First-principles data

At the r2SCAN with HSE06 band edges level, chlorine incorporated on the oxygen sublattice (Cl_O) in WLu2O6 [No. 13] (at (0.35, 0.03, 0.07), Wyckoff 4g, synthesis conditions most conducive to this defect) shows a defect formation energy at the valence band maximum (q = +1) of -1.29 eV, a defect formation energy at the valence band maximum (q = 0) of 2.56 eV and a defect formation energy at the valence band maximum (q = -1) of 8.03 eV.